Computed values

| compound | space group | case | method | formation energy [eV/atom] |
|---|---|---|---|---|
| La3Pd3Bi2Sb | Cmc21 | no spin | r2SCAN | -1.12 |
| BiVO4 | R3 | - | PBE | -1.83 |
| RbCu2F5 | C2/c, monoclinic | - | r2SCAN | -2.15 |
| IrBrCl2 | C2/m, monoclinic | - | r2SCAN+rVV10 | -0.64 |
| Th9Ni2As9 | I4/mmm, tetragonal | - | r2SCAN | -1.39 |
| Th2Pd | I4/mcm, tetragonal | - | r2SCAN | -0.51 |
| BaCd2ZnSe4 | I-42m, tetragonal | - | r2SCAN+rVV10 | -1.10 |
| Co2AlB2 | Cmmm, orthorhombic | - | r2SCAN | -0.26 |
| CsMg4P3 | P4/mmm, tetragonal | - | HSEsol | -0.75 |
| ScMgIn | I4mm, tetragonal | - | PBEsol | -0.23 |
| SrLu2Al2O7 | I4/mmm, tetragonal | - | r2SCANh | -3.54 |
| NaCrV2O6 | C2/c | - | PBE | -2.19 |